Cu2InAlSe4 (space group I-42m) by DFT (r2SCAN) -> energy offset between the first and second valence bands 0.00 eV
Cs2PaNp3O12 (space group P-1) by DFT (r2SCAN) -> E_form -3.13 eV per atom
BaCu2 (space group I41/amd) by DFT (r2SCAN) -> imaginary part of the interband dielectric function at 3 eV 8.2, imaginary part of the interband dielectric function at 5 eV 3.2
CrPd12Cu3 (space group P4/mmm) by DFT (r2SCAN) -> mean Bader basin volume V_Bader of Cr 10.5 Å^3, mean Bader basin volume V_Bader of Pd 15.4 Å^3, mean Bader basin volume V_Bader of Cu 11.2 Å^3
Sc2VPt9 (space group P4/mmm) by DFT (r2SCAN) -> volume dependence of the magnetic moment, ∂ln m/∂ln V 2.17, bulk modulus −V(∂P/∂V) 230 GPa
Ca2Pd4Sn3Bi (space group P-4m2) by DFT (r2SCAN) -> first-neighbor distance r(Pd–Sn) 2.59 Å, first-neighbor distance r(Pd–Bi) 2.77 Å, first-neighbor distance r(Ca–Pd) 3.45 Å
Sr2CaAu6 (space group P6/mmm) by DFT (r2SCAN) -> volume per atom 24.5 A^3/atom
LiTl3Br4 (space group Pmn21) by r2SCAN+rVV10 -> zz component of the Li electric-field-gradient tensor in its principal axis system 0.047 ×10²¹ V/m², EFG asymmetry parameter η at the Li site 0.15, Li quadrupolar coupling constant C_Q (absolute value) 0.045 MHz, highest ν_NQR(Li) 0.023 MHz